Simulation summary

| formula | system | functional | remark | shortest C–Si bond length [Å] | distance from C to its farthest bonded Si neighbor [Å] | d(C_surf–C_ads) [Å] |
|---|---|---|---|---|---|---|
| bare (11-20) face of 4H-SiC | surface C atom (bonded to 3 Si, and to C of the adsorbate; 0.1 Å above the adsorbate-free surface's top heavy atom) beside intact adsorbed acetic acid, θ = 0.93 nm⁻² | r2SCAN+rVV10 | at best metastable, as a reacted form is lower | 1.85 | 2.00 | 1.59 |